First-principles data

At the optB88-vdW//rev-vdW-DF2 level, SiH3SiHSiH3 adsorbed on Si-terminated Mo3Si(110) with 8.9 × 10¹⁴ atoms/cm² of predeposited Si (cell cross-section 1.35 nm^2) (remark: the same calculation in rev-vdW-DF2 missed its lab check on clean surfaces; an adsorbate has partly split) shows a change in adsorption energy from the clean surface (positive if weaker) of 0.82 eV.
At the r2SCAN+rVV10//rev-vdW-DF2 level, Sc(acac)3 adsorbed on Al/Sc-terminated Al3Sc(111) precovered with 15.3 Al per nm² (2.03 nm² cell, acac: acetylacetonate) (remark: the same calculation in rev-vdW-DF2 missed its lab check on clean surfaces; the surface itself rearranges; an adsorbed state may be short-lived; it binds differently on the clean surface) shows a change in adsorption energy from the clean surface (positive if weaker) of 1.06 eV.
According to RPBE//rev-vdW-DF2, AlH3(N(CH3)3) adsorbed on Mo(110) precovered with 2.9 (CH3)3CN per nm² (cell cross-section 1.75 nm^2) (remark: the same calculation in rev-vdW-DF2 missed its lab check on clean surfaces; it may split as it lands; an adsorbed state may be short-lived; the clean surface's cell may differ in width) has a change in adsorption energy from the clean surface (positive if weaker) of 1.92 eV.
At the r2SCAN+rVV10//rev-vdW-DF2 level, AlCl3 adsorbed on the Cp-precovered, Al/Ni-terminated NiAl(110) surface (3.7 Cp/nm²) (cell cross-section 1.64 nm^2) (remark: the same calculation in rev-vdW-DF2 missed its lab check on clean surfaces; an adsorbed state may be short-lived; the clean surface's cell may differ in width; it binds differently on the clean surface) shows a change in adsorption energy from the clean surface (positive if weaker) of 0.54 eV.